Simulation summary

1. Na5WO4N in #36: DFT (r2SCAN) cohesive energy including spin-orbit coupling 4.36 eV/atom